compound & space group & case & theory & remark & result \\
\hline
SmMnSi & P4/nmm & (100) surface, 5.9 Å film & PBEsol & - & surface energy σ 1.46 J/m^2 \\
Zr$_{2}$Sn & Pnma, #62 & (100) face, 8.9-Å-thick slab & HSE06 & - & near-Fermi-level density of states (DOS, window half-width ≈ 0.2 eV) 0.872 states/eV per atom \\
Mg$_{2}$GeSiO$_{6}$ & Cc, #9 & - & PBEsol & - & atomic volume 10.5 Å³ per atom \\
Ti2VC3 & I4/mmm & - & PBEsol & - & atomic volume 9.5 Å³ per atom \\
Y$_{2}$FePt$_{3}$Ge$_{4}$ & P-4m2, #115 & - & GAM & - & near-Fermi-level density of states (DOS, window half-width ≈ 0.4 eV) 0.557 states/eV per atom \\
In$_{4}$P$_{3}$Sb & R3m, #160 & (11-20) face, 6.4-Å-thick slab & LDA & doubtful: it includes the strain energy of another functional's geometry & surface energy σ 0.68 J/m^2 \\
Cu$_{4}$MnTe$_{4}$ & I-42m, #121 & - & PET-OMat-S (machine-learned potential) & - & atomic volume 23.7 Å³ per atom \\
TiMnO$_{4}$ & P2/c, #13 & (001) face, 7.3-Å-thick slab & LDA & not the ground state; doubtful: it includes the strain energy of another functional's geometry & surface energy σ 1.74 J/m^2 \\
M'-type DyTaO$_{4}$ & - & (010) face, 5.4-Å-thick slab & r2SCAN & not the ground state & surface energy σ 0.79 J/m^2 \\
Rb$_{2}$TcBr$_{2}$I$_{4}$ & C2/m, #12 & - & MACE-MPA-0 (machine-learned potential) & - & atomic volume 41.3 Å³ per atom \\
TaCu2Zn3 & P4/mmm & neutral Zn-on-Ta antisite, 24-atom cell & PBEsol & - & near-Fermi-level density of states (DOS, window half-width ≈ 0.4 eV) 0.355 states/eV per atom \\
NbSn$_{2}$S$_{4}$Se$_{2}$ & C2/m, #12 & two-dimensional crystal, 1-layer & TM & doubtful: it includes the strain energy of another functional's geometry & enthalpy of formation -0.60 eV/atom \\
Hf$_{2}$NiSi$_{2}$ & C2/m, #12 & - & PBEsol & without LO-TO splitting & maximum zone-center phonon frequency (no LO-TO splitting) 433 1/cm \\
Hf$_{3}$TiAl$_{8}$ & R3m, #160 & zirconium at the titanium position, on 1 of 4 sublattice sites & HISS & - & near-Fermi-level density of states (DOS, window half-width ≈ 0.4 eV) 0.229 states/eV per atom \\
HfCuGaAl & Pmmm, #47 & neutral copper on the aluminum site, 32-atom simulation cell, with respect to the elemental phases & PBEsol & - & formation energy 0.82 eV \\
A15 Mo$_{3}$Al & - & scandium at the aluminum position, on 1 of 8 sublattice sites & mBEEF & - & near-Fermi-level density of states (DOS, window half-width ≈ 0.4 eV) 0.445 states/eV per atom \\
BaIrGaO$_{6}$ & P312, #149 & (11-20) face, 10.4-Å-thick slab & r2SCAN & - & nearest-neighbor distance averaged over all atoms 1.930 angstrom; z$_{max}$ − z$_{min}$ of the slab's atomic positions 11.07 angstrom; minimum nearest-neighbour distance 1.686 angstrom \\
NbRh & Pmma, #51 & nickel at the rhodium position (site 2 of 2), on 1 of 12 sublattice sites & HSE06 & - & near-Fermi-level density of states (DOS, window half-width ≈ 0.4 eV) 0.697 states/eV per atom \\
Hf$_{4}$Ta$_{4}$GaSi$_{3}$ & P2, #3 & - & PET-OMat-S (machine-learned potential) & - & enthalpy of formation -0.54 eV/atom \\
Ge$_{3}$BiGaTe$_{6}$ & Cm, #8 & neutral copper interstitial, 33-atom simulation cell, with respect to the elemental phases & PET-OMat-S (machine-learned potential) & doubtful: it includes the strain energy of another functional's geometry & formation energy 0.38 eV \\
alpha-FeSi$_{2}$ & - & (110) face, 11.4-Å-thick slab & HISS & doubtful: it includes the strain energy of another functional's geometry & surface energy σ 2.28 J/m^2 \\
Sc2MnS4 & Fd-3m & neutral Mn-on-Sc antisite, 28-atom cell & r2SCAN & not the ground state & mean radial shift ⟨Δr⟩ of the defect's first neighbours (negative if inward) -0.063 angstrom; maximum host-atom displacement 0.098 angstrom \\
Sc4PdZnGa2 & R-3m, rhombohedral & (11-20) surface, 11.7-Å-thick slab & PBEsol & - & WF 3.84 eV \\
ZnCd4SeS4 & P1 & - & PBEsol & - & onset energy of strong light absorption (abs. coeff. 10/μm) 2.708 eV; 589 nm reflectivity 22.33 %; real refractive index (589 nm) 2.756; extinction coefficient κ (λ = 589 nm) 0.295; real refractive index (193 nm) 1.950; extinction coefficient κ (λ = 193 nm) 1.766 \\